Calculated properties

LAK on r2SCAN geometries gives an In atom (neighbours O at 2.04, 2.06, 2.08 and 2.14 Å; nearest metal Ga at 2.87 Å; 2.43 Å from the defect) at an O vacancy (charge +2; the missing O was bonded to 2 In and 1 Ga; nearest metals Ga at 1.9 Å, In at 2.4 Å, In at 2.6 Å, Ga at 3.5 Å and Ga at 3.5 Å) in amorphous InGaZnO4 (cooled at 270 K/ps) (remark: such values missed their lab check, which had only other elements; a learned potential made the glass) a quadrupole coupling C_Q of ¹¹⁵In of 276 MHz and a field-gradient asymmetry η of 0.63.